LiBa2AgAs2 (P-6m2)
functional: PET-OMAD-S+D3(BJ) (machine-learned potential)
atomic volume: 25 Å3/atom

AuAg₃CsRbP₂ (Cm)
functional: r²SCAN
directional harmonic mean hole mass ⟨1/mh*⟩⁻¹: 0.370 m0
highest zone-center phonon frequency of the computed cell: 416.0 cm⁻¹
enthalpy of mixing ΔH_mix from the I4̄m2 end members RbCsAu₄P₂ and RbCsAg₄P₂: -2.775 meV atom⁻¹